Q: What does r²SCAN give for Zn3BeSe4 (No. 215)?
A: The shear modulus is 35 GPa and the Young's modulus is 89 GPa.